single adatom of Mg at a step of type A (square microfacet) on Os(0001) by DFT (PBEsol) (remark: the same calculation in r2SCAN+rVV10 missed its lab check on metal adatoms) -> energy change on adsorbing a free atom at the step's foot (negative if bound) -3.500 eV